Experimentally, unstrained CsPbCl3 (cubic perovskite, Pm-3m) has a bulk modulus of 20.5 GPa (323 K, adiabatic, from single-crystal constants, pulse ultrasonic elastic constants).
Q: What does PET-OMat-S (machine-learned potential) give for CsPbCl3 (Pm-3m) (on the lattice of CsHgCl3)?
A: The bulk modulus is 47 GPa.

Q: What does MACE-MPA-0+D3(BJ) (machine-learned potential) give for Mg₄ZrSnO₈ (P2/m, monoclinic)?
A: The bulk modulus is 142 GPa.

Task: estimate the PET-OMAD-S (machine-learned potential) result for Nb₃Al₅ (Pmmm, orthorhombic).
Answer: bulk modulus 129 GPa

Task: estimate the DFT-PBEsol result for PtIrSi (F4̄3m, cubic).
Answer: bulk modulus 260 GPa

Task: estimate the DFT-PBEsol result for double perovskite strontium copper tellurate.
Answer: bulk modulus 126 GPa

Q: What does DFT-PBEsol give for ZrRuN₂ (P4/mmm, tetragonal)?
A: The bulk modulus is 290 GPa.

Task: estimate the DFT-PBE result for Ti₂MnFe (P4/mmm, tetragonal).
Answer: bulk modulus 181 GPa

Q: What does PET-OMAD-S (machine-learned potential) give for Hg₅SSe₄ (I4̄m2, tetragonal)?
A: The bulk modulus is 51 GPa.

Experiment gives AlSb (zincblende, F-43m) a bulk modulus of 58.2 GPa.
Task: estimate the DFT-PBEsol result for wurtzite aluminum antimonide.
Answer: bulk modulus 54 GPa

Q: What does PET-OMat-S (machine-learned potential) give for Ni4GeSi3 (Pm)?
A: The bulk modulus is 156 GPa.

Q: What does PET-OMat-S (machine-learned potential) give for PbCdSeTe (R3m, rhombohedral)?
A: The bulk modulus is 46 GPa.

Task: estimate the MACE-MPA-0+D3(BJ) (machine-learned potential) result for Ga2TeSe (P-6m2).
Answer: bulk modulus 34 GPa

Q: What does PET-OMat-S (machine-learned potential) give for Hf₃InN₄ (Pm3̄m, cubic)?
A: The bulk modulus is 221 GPa.

Task: estimate the SevenNet-0+D3(BJ) (machine-learned potential) result for La2GeSiO7 (Cm).
Answer: bulk modulus 105 GPa

Experimentally, Cu (Fm-3m) has a bulk modulus of 140 GPa (cold-drawn).
Q: What does EAM (force field) give for hcp copper (P6₃/mmc, hexagonal)?
A: The bulk modulus is 143 GPa.

Q: What does PET-OMat-S (machine-learned potential) give for AuScTe₂ (R3m, rhombohedral)?
A: The bulk modulus is 13 GPa.

Task: estimate the DFT-PBEsol result for RbMnSb (P4/nmm, tetragonal).
Answer: bulk modulus 21 GPa

In the lab, SiC (phase not stated) shows a bulk modulus of 214 GPa (polycrystal, ultrasonic).
Q: What does DFT-PBE give for B1 silicon carbide?
A: The bulk modulus is 243 GPa.

Task: estimate the PET-MAD-S 1.6 (machine-learned potential) result for Ag₂FBr (R3̄m, rhombohedral).
Answer: bulk modulus 52 GPa

In the lab, Pd (Fm-3m) shows a bulk modulus of 180.8 GPa (298 K, isothermal).
Q: What does DFT-PBEsol give for palladium?
A: The bulk modulus is 206 GPa.

Q: What does MACE-MPA-0 (machine-learned potential) give for RuRhCo₈ (P3m1, trigonal)?
A: The bulk modulus is 209 GPa.

Task: estimate the PET-OMAD-S (machine-learned potential) result for AgIn (C2/m, monoclinic) (remark: doubtful: it relaxed to a cell whose proportions differ from the given one's by over 8%).
Answer: bulk modulus 70 GPa

Q: What does PET-MAD-S 1.6 (machine-learned potential) give for Au₄Cd (R3̄m, rhombohedral)?
A: The bulk modulus is 109 GPa.

Task: estimate the MACE-MPA-0 (machine-learned potential) result for HfSiN₂O (Cm, monoclinic).
Answer: bulk modulus 96 GPa